{"compound": "a-InGaZnO₄", "system": "In atom (neighbours O at 2.15, 2.21, 2.22 and 2.25 Å; H at 2.09 Å; nearest metal Zn at 2.97 Å; 1.85 Å from the defect) with the most spin in its sphere at an O vacancy holding one H (charge 0; as H on metal; the missing O was bonded to 1 In, 1 Ga and 1 Zn; nearest metals In at 1.9 Å, Zn at 2.0 Å, Ga at 2.3 Å, In at 2.8 Å and In at 3.5 Å)", "method": "r2SCAN", "remark": "a learned potential made the glass; it may ionize in a larger cell; this form is never the stable one in HSE06", "s contribution to the local spin moment in the PAW sphere [electrons]": 0.101, "p-projected spin density integrated over the atomic PAW sphere [electrons]": 0.045, "local d spin magnetization in the PAW sphere [electrons]": 0.006}